## Pt3PdGe2Si2 [Pm], +1.6% uniaxial strain along [100]
DFT (PBEsol) results
volume: 15.6 Å³ per atom

## Li2ClBr [P3m1, no. 156], +2% biaxial strain in the (0001) plane
DFT (PBEsol) results
volume: 22.6 Å³ per atom

## SnBi2Te4, freestanding sheet
DFT (PBE) results
lowest optical phonon at the zone centre (negative if imaginary): 25.05 cm⁻¹

## TaPbSe2 [P-6m2, no. 187], +2.25% shear strain between [0001] and [1-100]
DFT (PBE) results
computed band gap: 0.00 eV
expt.: unstrained TaPbSe2 (P-6m2): band gap = 0 eV (a metal, no gap)

## Pt3NiGeSi3 [Pm, no. 6], +2% uniaxial strain along [001]
DFT (r2SCAN) results
lattice constant a: 5.489 Å
lattice constant b: 3.531 Å
lattice constant c: 6.092 Å
density: 11.26 g/cm³
mean distance to the nearest neighbour: 2.407 Å
shortest distance from Ge to its first shell of neighbours: 2.435 Å

## Ba2TiSnO6 [Pmm2], on the lattice of Pb2TiSnO6
hybrid DFT (HSE06) results
computed band gap: 3.93 eV

## Sn2GeSiO8 [P1, no. 1]
DFT (PBEsol) results
mean electron mass: 0.24 electron masses

## HfTi2Si3C6 [P31m]
SCAN results
hole mass (harmonic mean over directions): 1.253 m_e